First-principles data

| Crystal | Symmetry | Case | Method | Result |
|---|---|---|---|---|
| CoFe5P3 | Amm2 | - | r2SCAN meta-GGA | largest local moment 2.43 Bohr magnetons; magnetization 1.01 T; Fermi-level spin polarization magnitude 45 %; energy by which FM order is favored over the best competing order 43 meV per magnetic atom |
| PtIrEu | Imma | - | r2SCAN meta-GGA | mean atomic volume 18.8 Å³/atom |
| CaAuF7 | P-1 | - | r2SCAN meta-GGA | density ρ 5.11 g cm⁻³; E_compound − E_competing phases -30 meV per atom; cohesive energy 3.40 eV per atom |
| NiMg3As2 | P-3m1 | - | r2SCAN meta-GGA | formation enthalpy -0.28 eV per atom |
| MgTiRh6B | F-43m | no spin | r2SCAN meta-GGA | calculated band-gap energy 0.00 eV |
| ZnAg2Lu | Fm-3m | - | r2SCAN meta-GGA | mean atomic volume 18.6 Å³/atom |
| Os7Sc4As6 | Im-3m | - | r2SCAN meta-GGA | mean atomic volume 15.8 Å³/atom |
| Ga4SiSe4 | I-4 | - | DFT (PBE) | magnetic moment 0.00 Bohr magnetons per atom |
| SrCaSb | P4/nmm | - | r2SCAN+rVV10 | calculated band-gap energy 0.00 eV |
| TiLa2H2O4 | Fmm2 | - | r2SCANh | calculated minimum direct band gap 2.95 eV; density ρ 5.77 g cm⁻³ |
| TcCs2Cl6 | Fm-3m | - | r2SCAN meta-GGA | mean atomic volume 30.9 Å³/atom |
| AgCa2Sr2 | I4/mmm | - | r2SCAN meta-GGA | formation enthalpy -0.09 eV per atom |